According to HSE06 on r2SCAN geometries, an O atom (neighbours In at 2.09 Å (which has 5 O), In at 2.14 Å (5 O), In at 2.22 Å (5 O), In at 2.32 Å (5 O); 2.66 Å from the defect) at an O vacancy (charge +2; the missing O was bonded to 3 In; nearest metals In at 2.3 Å, In at 2.5 Å, In at 2.7 Å, Ga at 3.2 Å and Ga at 3.6 Å) in reduced-density amorphous InGaZnO<sub>4</sub> (ρ = 4.75 g cm⁻³) (remark: such values missed their lab check; a learned potential made the glass) has an electric quadrupole coupling constant C_Q of the O-17 nucleus of -3.26 MHz and a η<sub>Q</sub> of 0.59.